{"formula": "intermetallic TiNiAl5", "sg": "Cm", "xc": "r2SCAN", "atomic volume [Å3/atom]": 15.1}
{"formula": "Ba2GeO4", "sg": "P21/m", "xc": "LDA", "atomic volume [Å3/atom]": 16.9}